Relaxed structures from a DFT study of a neutral S atom on Si's site in clean Si(001)-2×1, calculated in a cell of four dimers

They can include metastable forms and reference structures, such as a clean host or a free molecule. Learned potentials proposed many of the starting structures, and made any amorphous part.

A slab (H16SSi111), relaxed in r2SCAN+rVV10 with the first 32 atoms held:
128
Lattice="10.8716 0 0 0 10.8716 0 0 0 32.5" pbc="T T F"
H 3.276 0.558 6
H 8.711 0.558 6
H 4.878 2.16 6
H 10.314 2.16 6
H 0.558 3.276 6
H 5.994 3.276 6
H 2.16 4.878 6
H 7.596 4.878 6
H 3.276 5.994 6
H 8.711 5.994 6
H 4.878 7.596 6
H 10.314 7.596 6
H 0.558 8.711 6
H 5.994 8.711 6
H 2.16 10.314 6
H 7.596 10.314 6
Si 4.077 1.359 6.968
Si 9.513 1.359 6.968
Si 1.359 4.077 6.968
Si 6.795 4.077 6.968
Si 4.077 6.795 6.968
Si 9.513 6.795 6.968
Si 1.359 9.513 6.968
Si 6.795 9.513 6.968
Si 0 0 8.327
Si 5.436 0 8.327
Si 2.718 2.718 8.327
Si 8.154 2.718 8.327
Si 0 5.436 8.327
Si 5.436 5.436 8.327
Si 2.718 8.154 8.327
Si 8.154 8.154 8.327
Si 1.359 1.359 9.68
Si 6.795 1.358 9.687
Si 4.077 4.077 9.687
Si 9.512 4.077 9.68
Si 1.358 6.795 9.687
Si 6.795 6.795 9.68
Si 4.077 9.512 9.68
Si 9.513 9.513 9.687
Si 2.718 0 11.034
Si 8.154 -0.001 11.049
Si 0 2.718 11.035
Si 5.437 2.718 11.047
Si 2.718 5.437 11.047
Si 8.153 5.436 11.035
Si -0.001 8.154 11.049
Si 5.435 8.153 11.035
Si 4.073 1.353 12.398
Si 9.519 1.364 12.4
Si 1.352 4.073 12.398
Si 6.801 4.081 12.4
Si 4.081 6.802 12.4
Si 9.505 6.789 12.4
Si 1.364 9.52 12.4
Si 6.789 9.505 12.4
Si 0.006 0.007 13.76
Si 2.707 2.707 13.753
Si 8.167 2.727 13.759
Si 5.443 5.443 13.756
Si 10.863 5.43 13.757
Si 8.142 8.142 13.76
Si 2.727 8.167 13.758
Si 5.43 10.863 13.757
Si 1.359 1.359 15.141
Si 6.802 1.355 15.088
Si 4.073 4.074 15.085
Si 9.516 4.079 15.145
Si 1.355 6.802 15.088
Si 6.79 6.79 15.143
Si 4.079 9.516 15.145
Si 9.509 9.509 15.092
Si 5.436 2.713 16.427
Si 2.713 5.436 16.427
Si 10.869 8.155 16.443
Si 8.155 10.869 16.443
Si 2.713 0.004 16.515
Si 0.004 2.713 16.515
Si 8.151 5.439 16.516
Si 5.438 8.151 16.516
Si 9.489 1.33 17.836
Si 4.125 1.379 17.83
Si 6.774 4.025 17.827
Si 1.378 4.125 17.83
Si 4.024 6.775 17.827
Si 9.535 6.823 17.838
Si 1.33 9.489 17.836
Si 6.823 9.535 17.838
Si 2.711 2.712 19.139
Si 5.465 5.466 19.119
Si 5.462 0.015 19.197
Si 8.111 2.664 19.197
Si 0.015 5.462 19.197
Si 2.664 8.111 19.197
Si 8.198 8.197 19.198
Si 10.847 10.847 19.195
Si 9.497 4.06 20.449
Si 4.06 9.497 20.449
Si 1.369 1.369 20.474
Si 6.805 6.804 20.462
Si 6.776 1.339 20.649
S 4.08 4.08 20.635
Si 1.34 6.776 20.649
Si 9.528 9.526 20.662
Si 10.858 2.714 21.778
Si 8.156 5.429 21.775
Si 5.43 8.156 21.775
Si 2.715 10.858 21.779
Si 5.468 2.659 22.128
Si 2.662 5.465 22.124
Si 0 8.149 22.07
Si 8.15 10.87 22.069
Si 3.892 1.357 23.308
Si 9.517 1.5 23.301
Si 1.359 3.892 23.306
Si 6.937 4.099 23.3
Si 9.359 6.789 23.304
Si 4.101 6.935 23.298
Si 6.791 9.358 23.304
Si 1.502 9.516 23.301
Si 0.706 0.704 24.01
Si 10.187 4.745 24.006
Si 6.147 6.146 24.029
Si 4.747 10.186 24.008
Si 8.616 3.17 24.735
Si 3.172 8.613 24.733
Si 2.264 2.264 24.788
Si 7.713 7.712 24.766

A slab (H16SSi111), relaxed in r2SCAN+rVV10 with the first 32 atoms held:
128
Lattice="10.8716 0 0 0 10.8716 0 0 0 32.5" pbc="T T F"
H 3.276 0.558 6
H 8.711 0.558 6
H 4.878 2.16 6
H 10.314 2.16 6
H 0.558 3.276 6
H 5.994 3.276 6
H 2.16 4.878 6
H 7.596 4.878 6
H 3.276 5.994 6
H 8.711 5.994 6
H 4.878 7.596 6
H 10.314 7.596 6
H 0.558 8.711 6
H 5.994 8.711 6
H 2.16 10.314 6
H 7.596 10.314 6
Si 4.077 1.359 6.968
Si 9.513 1.359 6.968
Si 1.359 4.077 6.968
Si 6.795 4.077 6.968
Si 4.077 6.795 6.968
Si 9.513 6.795 6.968
Si 1.359 9.513 6.968
Si 6.795 9.513 6.968
Si 0 0 8.327
Si 5.436 0 8.327
Si 2.718 2.718 8.327
Si 8.154 2.718 8.327
Si 0 5.436 8.327
Si 5.436 5.436 8.327
Si 2.718 8.154 8.327
Si 8.154 8.154 8.327
Si 1.359 1.359 9.68
Si 6.795 1.358 9.687
Si 4.076 4.077 9.687
Si 9.513 4.077 9.68
Si 1.358 6.795 9.687
Si 6.794 6.795 9.68
Si 4.077 9.513 9.68
Si 9.513 9.513 9.687
Si 2.718 0 11.035
Si 8.154 0 11.049
Si 0 2.718 11.035
Si 5.436 2.717 11.047
Si 2.717 5.436 11.047
Si 8.154 5.436 11.034
Si 0 8.154 11.049
Si 5.436 8.154 11.034
Si 4.073 1.352 12.4
Si 9.52 1.365 12.4
Si 1.352 4.073 12.4
Si 6.801 4.081 12.398
Si 4.081 6.801 12.398
Si 9.506 6.79 12.4
Si 1.365 9.52 12.4
Si 6.79 9.506 12.4
Si 0.012 0.012 13.759
Si 2.711 2.711 13.755
Si 8.162 2.724 13.757
Si 5.447 5.447 13.753
Si 10.858 5.427 13.759
Si 8.147 8.147 13.76
Si 2.724 8.162 13.757
Si 5.427 10.859 13.759
Si 1.364 1.364 15.143
Si 6.798 1.352 15.088
Si 4.08 4.08 15.085
Si 9.509 4.075 15.145
Si 1.352 6.799 15.088
Si 6.795 6.795 15.141
Si 4.074 9.509 15.145
Si 9.516 9.516 15.092
Si 8.156 -0.001 16.443
Si 5.44 2.717 16.427
Si 2.717 5.44 16.426
Si -0.001 8.156 16.443
Si 2.715 0.003 16.516
Si 0.002 2.715 16.516
Si 8.149 5.441 16.515
Si 5.441 8.15 16.515
Si 9.49 1.331 17.838
Si 4.129 1.379 17.827
Si 6.775 4.029 17.83
Si 1.379 4.129 17.826
Si 4.029 6.775 17.83
Si 9.536 6.824 17.836
Si 1.33 9.49 17.838
Si 6.823 9.536 17.836
Si 2.687 2.688 19.118
Si 5.441 5.442 19.14
Si 5.49 0.043 19.198
Si 8.138 2.692 19.198
Si 0.042 5.49 19.197
Si 2.692 8.139 19.197
Si 8.178 8.179 19.195
Si 10.828 10.828 19.198
Si 9.528 4.094 20.449
Si 4.094 9.528 20.45
Si 1.35 1.349 20.462
Si 6.785 6.785 20.473
S 4.076 4.074 20.635
Si 1.378 6.814 20.648
Si 6.814 1.377 20.65
Si 9.498 9.499 20.662
Si 10.87 2.724 21.774
Si 8.168 5.44 21.777
Si 5.44 8.167 21.778
Si 2.724 10.869 21.776
Si 8.154 0.005 22.071
Si 5.496 2.686 22.13
Si 2.69 5.492 22.123
Si 0.005 8.155 22.068
Si 4.054 1.216 23.301
Si 9.667 1.366 23.304
Si 1.221 4.053 23.297
Si 6.799 4.262 23.309
Si 9.51 6.653 23.299
Si 4.263 6.795 23.306
Si 6.652 9.508 23.302
Si 1.363 9.667 23.303
Si 2.008 2.006 24.028
Si 8.844 3.413 24.008
Si 7.449 7.447 24.01
Si 3.403 8.833 24.009
Si 10.418 4.987 24.733
Si 4.978 10.403 24.734
Si 0.441 0.442 24.766
Si 5.89 5.889 24.789

A slab (H16SSi111), relaxed in r2SCAN+rVV10 with the first 32 atoms held:
128
Lattice="10.8716 0 0 0 10.8716 0 0 0 32.5" pbc="T T F"
H 3.276 0.558 6
H 8.711 0.558 6
H 4.878 2.16 6
H 10.314 2.16 6
H 0.558 3.276 6
H 5.994 3.276 6
H 2.16 4.878 6
H 7.596 4.878 6
H 3.276 5.994 6
H 8.711 5.994 6
H 4.878 7.596 6
H 10.314 7.596 6
H 0.558 8.711 6
H 5.994 8.711 6
H 2.16 10.314 6
H 7.596 10.314 6
Si 4.077 1.359 6.968
Si 9.513 1.359 6.968
Si 1.359 4.077 6.968
Si 6.795 4.077 6.968
Si 4.077 6.795 6.968
Si 9.513 6.795 6.968
Si 1.359 9.513 6.968
Si 6.795 9.513 6.968
Si 0 0 8.327
Si 5.436 0 8.327
Si 2.718 2.718 8.327
Si 8.154 2.718 8.327
Si 0 5.436 8.327
Si 5.436 5.436 8.327
Si 2.718 8.154 8.327
Si 8.154 8.154 8.327
Si 1.36 1.359 9.68
Si 6.795 1.358 9.688
Si 4.076 4.078 9.687
Si 9.513 4.076 9.68
Si 1.358 6.795 9.687
Si 6.795 6.794 9.68
Si 4.077 9.512 9.68
Si 9.513 9.513 9.687
Si 2.719 0 11.034
Si 0.001 2.717 11.034
Si 5.435 2.719 11.046
Si 2.716 5.438 11.05
Si 8.153 5.434 11.035
Si 0 8.154 11.048
Si 5.437 8.153 11.034
Si 8.155 10.87 11.05
Si 4.074 1.354 12.399
Si 9.522 1.363 12.4
Si 1.351 4.072 12.401
Si 6.8 4.08 12.399
Si 4.082 6.803 12.401
Si 9.505 6.789 12.399
Si 1.365 9.52 12.398
Si 6.791 9.504 12.4
Si 0.009 0.005 13.761
Si 2.707 2.707 13.755
Si 8.164 2.724 13.756
Si 5.443 5.443 13.756
Si 10.858 5.428 13.759
Si 8.145 8.141 13.761
Si 2.729 8.171 13.758
Si 5.433 10.865 13.756
Si 6.81 1.348 15.091
Si 1.36 1.359 15.142
Si 4.077 4.072 15.086
Si 9.504 4.077 15.145
Si 1.356 6.803 15.081
Si 6.791 6.79 15.145
Si 4.081 9.525 15.145
Si 9.513 9.507 15.095
Si 5.444 2.709 16.423
Si 2.712 5.438 16.42
Si 0.004 8.152 16.442
Si 2.719 0.011 16.522
Si 10.862 2.708 16.507
Si 8.143 5.434 16.525
Si 5.443 8.163 16.509
Si 8.163 10.862 16.454
Si 4.137 1.387 17.839
Si 6.767 4.015 17.841
Si 1.361 4.125 17.808
Si 4.023 6.791 17.808
Si 9.538 6.819 17.833
Si 1.335 9.49 17.835
Si 9.494 1.327 17.851
Si 6.829 9.53 17.851
Si 2.721 2.754 19.121
Si 5.417 5.453 19.112
Si 5.476 0.02 19.213
Si 8.109 2.653 19.217
Si 0.011 5.455 19.194
Si 2.671 8.116 19.195
Si 8.203 8.175 19.205
Si 10.868 10.846 19.207
Si 1.416 1.367 20.478
Si 9.508 4.045 20.458
S 4.058 4.11 20.513
Si 6.811 6.759 20.463
Si 4.08 9.489 20.451
Si 1.353 6.763 20.636
Si 6.817 1.3 20.688
Si 9.554 9.501 20.669
Si 0.012 2.697 21.773
Si 8.162 5.393 21.807
Si 5.463 8.145 21.757
Si 2.763 10.856 21.803
Si 2.729 5.412 22.018
Si 0.026 8.126 22.068
Si 8.192 10.833 22.093
Si 5.62 2.505 22.311
Si 4.167 6.859 23.232
Si 9.584 1.466 23.311
Si 1.432 3.863 23.261
Si 9.393 6.763 23.306
Si 6.808 9.323 23.316
Si 1.55 9.47 23.301
Si 3.956 1.289 23.391
Si 7.032 4.018 23.395
Si 0.773 0.662 24.025
Si 10.284 4.738 24.002
Si 6.202 6.074 24.037
Si 4.757 10.096 24.091
Si 3.192 8.482 24.703
Si 2.301 2.253 24.793
Si 8.76 3.147 24.792
Si 7.738 7.672 24.767

A slab (H16SSi111, net moment 1 μB), relaxed in r2SCAN+rVV10 with the first 32 atoms held:
128
Lattice="10.8716 0 0 0 10.8716 0 0 0 32.5" pbc="T T F"
H 3.276 0.558 6
H 8.711 0.558 6
H 4.878 2.16 6
H 10.314 2.16 6
H 0.558 3.276 6
H 5.994 3.276 6
H 2.16 4.878 6
H 7.596 4.878 6
H 3.276 5.994 6
H 8.711 5.994 6
H 4.878 7.596 6
H 10.314 7.596 6
H 0.558 8.711 6
H 5.994 8.711 6
H 2.16 10.314 6
H 7.596 10.314 6
Si 4.077 1.359 6.968
Si 9.513 1.359 6.968
Si 1.359 4.077 6.968
Si 6.795 4.077 6.968
Si 4.077 6.795 6.968
Si 9.513 6.795 6.968
Si 1.359 9.513 6.968
Si 6.795 9.513 6.968
Si 0 0 8.327
Si 5.436 0 8.327
Si 2.718 2.718 8.327
Si 8.154 2.718 8.327
Si 0 5.436 8.327
Si 5.436 5.436 8.327
Si 2.718 8.154 8.327
Si 8.154 8.154 8.327
Si 1.36 1.359 9.68
Si 6.795 1.358 9.688
Si 4.075 4.079 9.688
Si 9.513 4.076 9.68
Si 1.359 6.795 9.687
Si 6.795 6.794 9.68
Si 4.077 9.512 9.68
Si 9.513 9.513 9.687
Si 2.719 0 11.034
Si 8.155 -0.001 11.05
Si 0.001 2.717 11.034
Si 5.435 2.719 11.046
Si 8.153 5.434 11.034
Si 0 8.153 11.048
Si 5.437 8.153 11.034
Si 2.715 5.438 11.052
Si 4.074 1.353 12.399
Si 9.522 1.363 12.4
Si 1.349 4.072 12.402
Si 6.799 4.081 12.398
Si 4.082 6.804 12.402
Si 9.505 6.789 12.398
Si 1.365 9.52 12.397
Si 6.791 9.504 12.401
Si 0.009 0.004 13.761
Si 2.707 2.706 13.755
Si 8.162 2.723 13.754
Si 5.444 5.444 13.756
Si 10.855 5.428 13.76
Si 8.147 8.141 13.761
Si 2.729 8.173 13.759
Si 5.434 10.865 13.757
Si 6.813 1.345 15.094
Si 1.359 1.358 15.142
Si 4.079 4.071 15.084
Si 9.498 4.077 15.145
Si 1.355 6.804 15.079
Si 6.792 6.792 15.144
Si 4.081 9.528 15.146
Si 9.514 9.507 15.096
Si 5.447 2.71 16.423
Si 2.714 5.439 16.414
Si 0.004 8.151 16.444
Si 2.72 0.014 16.525
Si 10.855 2.706 16.501
Si 8.139 5.435 16.527
Si 5.448 8.168 16.506
Si 8.166 10.86 16.459
Si 4.142 1.39 17.844
Si 6.766 4.011 17.849
Si 1.35 4.129 17.793
Si 4.026 6.795 17.799
Si 9.536 6.818 17.835
Si 1.337 9.49 17.834
Si 9.496 1.327 17.855
Si 6.829 9.532 17.857
Si 2.715 2.77 19.108
Si 5.401 5.446 19.117
Si 5.482 0.026 19.224
Si 8.116 2.653 19.228
Si 0.01 5.453 19.193
Si 2.681 8.119 19.19
Si 8.199 8.168 19.212
Si 0.004 10.848 19.208
Si 1.428 1.366 20.481
Si 9.518 4.042 20.468
S 4.021 4.144 20.459
Si 6.815 6.742 20.483
Si 4.092 9.483 20.453
Si 1.359 6.765 20.623
Si 6.832 1.298 20.703
Si 9.564 9.494 20.671
Si 0.022 2.689 21.778
Si 8.172 5.383 21.826
Si 5.469 8.139 21.762
Si 2.785 10.859 21.804
Si 2.739 5.411 21.985
Si 0.041 8.124 22.058
Si 8.206 10.826 22.097
Si 5.683 2.483 22.363
Si 1.466 3.849 23.247
Si 4.177 6.839 23.231
Si 9.596 1.459 23.326
Si 9.421 6.755 23.301
Si 6.824 9.31 23.318
Si 1.563 9.462 23.297
Si 3.994 1.257 23.403
Si 7.076 4.006 23.439
Si 0.783 0.648 24.006
Si 10.328 4.739 23.984
Si 6.212 6.056 24.029
Si 4.754 10.039 24.062
Si 3.179 8.44 24.717
Si 2.323 2.231 24.782
Si 8.821 3.16 24.818
Si 7.752 7.653 24.758

A slab (H16SSi111), relaxed in r2SCAN+rVV10 with the first 32 atoms held:
128
Lattice="10.8716 0 0 0 10.8716 0 0 0 32.5" pbc="T T F"
H 3.276 0.558 6
H 8.711 0.558 6
H 4.878 2.16 6
H 10.314 2.16 6
H 0.558 3.276 6
H 5.994 3.276 6
H 2.16 4.878 6
H 7.596 4.878 6
H 3.276 5.994 6
H 8.711 5.994 6
H 4.878 7.596 6
H 10.314 7.596 6
H 0.558 8.711 6
H 5.994 8.711 6
H 2.16 10.314 6
H 7.596 10.314 6
Si 4.077 1.359 6.968
Si 9.513 1.359 6.968
Si 1.359 4.077 6.968
Si 6.795 4.077 6.968
Si 4.077 6.795 6.968
Si 9.513 6.795 6.968
Si 1.359 9.513 6.968
Si 6.795 9.513 6.968
Si 0 0 8.327
Si 5.436 0 8.327
Si 2.718 2.718 8.327
Si 8.154 2.718 8.327
Si 0 5.436 8.327
Si 5.436 5.436 8.327
Si 2.718 8.154 8.327
Si 8.154 8.154 8.327
Si 1.359 1.359 9.679
Si 6.795 1.359 9.688
Si 4.077 4.077 9.686
Si 9.513 4.077 9.681
Si 1.359 6.795 9.688
Si 6.795 6.795 9.682
Si 4.077 9.513 9.681
Si 9.512 9.512 9.686
Si 2.716 0.001 11.034
Si 0.001 2.716 11.034
Si 5.436 2.72 11.047
Si 2.72 5.436 11.047
Si 8.154 5.435 11.037
Si 5.435 8.154 11.037
Si 10.87 8.154 11.047
Si 8.154 10.87 11.047
Si 4.069 1.358 12.397
Si 9.521 1.36 12.398
Si 1.358 4.069 12.397
Si 6.8 4.081 12.402
Si 4.081 6.8 12.402
Si 9.508 6.789 12.402
Si 1.36 9.521 12.398
Si 6.789 9.508 12.402
Si 0.009 0.009 13.764
Si 2.711 2.711 13.763
Si 8.164 2.719 13.754
Si 5.445 5.445 13.761
Si 10.87 5.424 13.754
Si 8.145 8.145 13.76
Si 2.719 8.164 13.754
Si 5.424 10.87 13.754
Si 1.36 1.36 15.148
Si 6.794 1.359 15.091
Si 4.079 4.079 15.098
Si 9.521 4.068 15.129
Si 1.359 6.794 15.091
Si 6.795 6.795 15.145
Si 4.068 9.521 15.129
Si 9.511 9.511 15.097
Si 5.444 2.723 16.445
Si 2.723 5.444 16.445
Si 10.865 8.144 16.443
Si 8.144 10.865 16.443
Si 2.719 -0.001 16.516
Si -0.001 2.719 16.516
Si 8.167 5.423 16.495
Si 5.423 8.167 16.495
Si 9.47 1.334 17.827
Si 4.122 1.38 17.831
Si 1.38 4.122 17.831
Si 6.793 4.054 17.838
Si 4.054 6.793 17.838
Si 9.535 6.799 17.837
Si 1.334 9.47 17.827
Si 6.799 9.535 17.837
Si 5.488 0.046 19.222
Si 8.116 2.676 19.216
Si 2.794 2.794 19.151
Si 0.046 5.488 19.222
Si 5.475 5.476 19.171
Si 2.676 8.116 19.216
Si 8.113 8.113 19.169
Si 10.79 10.79 19.153
Si 1.358 1.357 20.317
Si 9.566 4.033 20.441
S 6.794 6.794 20.351
Si 4.033 9.566 20.441
Si 4.129 4.129 20.633
Si 9.451 9.451 20.641
Si 6.808 1.36 20.701
Si 1.36 6.808 20.701
Si 2.632 0.041 21.676
Si 0.041 2.632 21.676
Si 5.451 2.769 22.056
Si 2.77 5.451 22.056
Si 10.837 8.164 22.075
Si 8.164 10.836 22.075
Si 8.551 5.014 22.266
Si 5.014 8.552 22.266
Si 3.992 1.284 23.174
Si 9.706 1.352 23.227
Si 1.284 3.992 23.174
Si 1.353 9.706 23.227
Si 6.671 4.271 23.447
Si 4.271 6.671 23.448
Si 9.322 6.905 23.422
Si 6.906 9.322 23.423
Si 1.943 1.943 24.039
Si 8.655 3.258 24.117
Si 3.259 8.656 24.118
Si 10.247 4.9 24.188
Si 4.901 10.248 24.189
Si 0.381 0.381 24.777
Si 7.618 7.617 24.834
Si 5.906 5.907 24.947

A slab (H16SSi111), relaxed in r2SCAN+rVV10 with the first 32 atoms held:
128
Lattice="10.8716 0 0 0 10.8716 0 0 0 32.5" pbc="T T F"
H 3.276 0.558 6
H 8.711 0.558 6
H 4.878 2.16 6
H 10.314 2.16 6
H 0.558 3.276 6
H 5.994 3.276 6
H 2.16 4.878 6
H 7.596 4.878 6
H 3.276 5.994 6
H 8.711 5.994 6
H 4.878 7.596 6
H 10.314 7.596 6
H 0.558 8.711 6
H 5.994 8.711 6
H 2.16 10.314 6
H 7.596 10.314 6
Si 4.077 1.359 6.968
Si 9.513 1.359 6.968
Si 1.359 4.077 6.968
Si 6.795 4.077 6.968
Si 4.077 6.795 6.968
Si 9.513 6.795 6.968
Si 1.359 9.513 6.968
Si 6.795 9.513 6.968
Si 0 0 8.327
Si 5.436 0 8.327
Si 2.718 2.718 8.327
Si 8.154 2.718 8.327
Si 0 5.436 8.327
Si 5.436 5.436 8.327
Si 2.718 8.154 8.327
Si 8.154 8.154 8.327
Si 1.359 1.359 9.679
Si 6.795 1.359 9.688
Si 4.077 4.077 9.686
Si 9.513 4.077 9.681
Si 1.359 6.795 9.688
Si 6.795 6.795 9.682
Si 4.077 9.513 9.681
Si 9.512 9.512 9.686
Si 2.717 0.002 11.034
Si 0.002 2.717 11.034
Si 5.435 2.72 11.047
Si 2.72 5.435 11.047
Si 8.154 5.435 11.037
Si 5.435 8.154 11.037
Si 10.87 8.154 11.047
Si 8.154 10.87 11.047
Si 4.069 1.358 12.398
Si 9.521 1.36 12.397
Si 1.358 4.069 12.398
Si 6.8 4.081 12.402
Si 4.081 6.801 12.402
Si 9.508 6.789 12.402
Si 1.36 9.521 12.397
Si 6.789 9.508 12.402
Si 0.007 0.007 13.763
Si 2.709 2.709 13.764
Si 8.165 2.72 13.754
Si 5.444 5.444 13.76
Si 10.87 5.425 13.754
Si 8.145 8.145 13.761
Si 2.72 8.165 13.754
Si 5.425 10.87 13.754
Si 1.357 1.358 15.148
Si 6.796 1.359 15.091
Si 4.078 4.078 15.097
Si 9.522 4.069 15.129
Si 1.359 6.796 15.091
Si 6.794 6.794 15.145
Si 4.069 9.522 15.129
Si 9.511 9.511 15.098
Si 5.445 2.724 16.443
Si 2.724 5.445 16.443
Si 10.866 8.145 16.445
Si 8.145 10.866 16.445
Si 10.87 2.719 16.516
Si 8.166 5.423 16.495
Si 5.423 8.166 16.495
Si 2.718 10.87 16.516
Si 9.467 1.337 17.831
Si 4.119 1.384 17.827
Si 1.384 4.119 17.827
Si 6.791 4.054 17.837
Si 4.055 6.791 17.837
Si 9.535 6.797 17.838
Si 1.337 9.467 17.831
Si 6.797 9.535 17.838
Si 5.473 0.041 19.216
Si 8.101 2.671 19.222
Si 2.8 2.8 19.153
Si 0.041 5.473 19.216
Si 5.476 5.476 19.169
Si 2.671 8.101 19.222
Si 8.114 8.114 19.17
Si 10.795 10.795 19.15
Si 1.361 1.361 20.316
S 6.796 6.796 20.35
Si 9.556 4.023 20.441
Si 4.023 9.556 20.441
Si 4.139 4.138 20.64
Si 9.46 9.46 20.632
Si 6.781 1.357 20.701
Si 1.357 6.781 20.701
Si 2.677 0.087 21.675
Si 0.087 2.677 21.675
Si 5.426 2.753 22.074
Si 2.754 5.426 22.075
Si 10.819 8.139 22.055
Si 8.139 10.819 22.055
Si 8.576 5.039 22.266
Si 5.038 8.577 22.267
Si 3.884 1.365 23.227
Si 9.598 1.435 23.173
Si 1.365 3.884 23.227
Si 1.435 9.598 23.173
Si 6.685 4.267 23.421
Si 4.268 6.685 23.422
Si 9.319 6.92 23.449
Si 6.919 9.319 23.449
Si 0.778 0.778 24.034
Si 10.331 4.935 24.118
Si 4.934 10.331 24.12
Si 8.69 3.342 24.189
Si 3.342 8.689 24.188
Si 2.338 2.338 24.777
Si 5.975 5.974 24.831
Si 7.685 7.685 24.949

A slab (H16SSi111), relaxed in r2SCAN+rVV10 with the first 32 atoms held:
128
Lattice="10.8716 0 0 0 10.8716 0 0 0 32.5" pbc="T T F"
H 3.276 0.558 6
H 8.711 0.558 6
H 4.878 2.16 6
H 10.314 2.16 6
H 0.558 3.276 6
H 5.994 3.276 6
H 2.16 4.878 6
H 7.596 4.878 6
H 3.276 5.994 6
H 8.711 5.994 6
H 4.878 7.596 6
H 10.314 7.596 6
H 0.558 8.711 6
H 5.994 8.711 6
H 2.16 10.314 6
H 7.596 10.314 6
Si 4.077 1.359 6.968
Si 9.513 1.359 6.968
Si 1.359 4.077 6.968
Si 6.795 4.077 6.968
Si 4.077 6.795 6.968
Si 9.513 6.795 6.968
Si 1.359 9.513 6.968
Si 6.795 9.513 6.968
Si 0 0 8.327
Si 5.436 0 8.327
Si 2.718 2.718 8.327
Si 8.154 2.718 8.327
Si 0 5.436 8.327
Si 5.436 5.436 8.327
Si 2.718 8.154 8.327
Si 8.154 8.154 8.327
Si 1.359 1.359 9.68
Si 6.795 1.359 9.687
Si 4.077 4.077 9.686
Si 9.515 4.075 9.681
Si 1.359 6.794 9.688
Si 6.792 6.797 9.681
Si 4.076 9.513 9.681
Si 9.512 9.513 9.687
Si 2.716 -0.001 11.035
Si 8.154 0.001 11.048
Si 0.004 2.717 11.039
Si 5.434 2.716 11.046
Si 2.721 5.436 11.047
Si 8.152 5.435 11.03
Si 5.434 8.158 11.039
Si 10.87 8.153 11.047
Si 4.07 1.353 12.399
Si 9.519 1.363 12.399
Si 1.363 4.07 12.402
Si 6.798 4.081 12.395
Si 4.08 6.802 12.401
Si 9.503 6.786 12.394
Si 1.362 9.517 12.398
Si 6.787 9.515 12.404
Si 10.86 5.426 13.748
Si 0.008 0.008 13.756
Si 5.417 -0.001 13.768
Si 2.72 2.704 13.768
Si 8.157 2.725 13.753
Si 5.446 5.443 13.755
Si 8.145 8.142 13.752
Si 2.721 8.159 13.757
Si 1.359 1.355 15.141
Si 6.802 1.362 15.101
Si 4.08 4.093 15.102
Si 9.523 4.058 15.127
Si 1.348 6.791 15.085
Si 6.782 6.803 15.135
Si 4.069 9.508 15.142
Si 9.509 9.509 15.083
Si 5.369 2.655 16.438
Si 2.697 5.43 16.438
Si 8.253 5.523 16.436
Si 10.861 8.149 16.427
Si 8.142 10.853 16.434
Si 10.87 2.712 16.508
Si 5.427 8.151 16.512
Si 2.71 10.864 16.508
Si 9.463 1.332 17.804
S 6.72 4.006 17.832
Si 1.373 4.095 17.836
Si 4.04 6.756 17.814
Si 1.317 9.48 17.823
Si 6.809 9.531 17.835
Si 4.076 1.363 17.866
Si 9.55 6.835 17.854
Si 5.463 0.023 19.198
Si 2.713 2.726 19.197
Si 8.126 2.655 19.221
Si 5.33 5.399 19.249
Si 0.044 5.48 19.195
Si 2.675 8.114 19.187
Si 8.168 8.178 19.191
Si 10.794 10.817 19.187
Si 1.313 1.327 20.44
Si 9.484 4.112 20.423
Si 6.794 6.759 20.436
Si 4.06 9.509 20.438
Si 6.761 1.368 20.657
Si 4.034 4.014 20.67
Si 1.363 6.806 20.658
Si 9.48 9.49 20.656
Si 10.812 2.69 21.738
Si 5.394 8.114 21.742
Si 8.131 5.423 21.791
Si 2.689 10.855 21.766
Si 2.695 5.42 22.045
Si 8.133 10.866 22.041
Si 5.412 2.7 22.079
Si 10.852 8.144 22.052
Si 1.16 4.054 23.25
Si 6.61 9.487 23.248
Si 4.041 1.188 23.295
Si 9.622 1.358 23.291
Si 6.777 4.213 23.305
Si 9.497 6.637 23.298
Si 4.202 6.775 23.288
Si 1.338 9.648 23.291
Si 1.984 2.007 23.967
Si 8.831 3.412 24.005
Si 7.436 7.443 23.963
Si 3.387 8.828 23.98
Si 0.426 0.449 24.721
Si 10.41 4.972 24.743
Si 5.872 5.888 24.74
Si 4.961 10.383 24.713
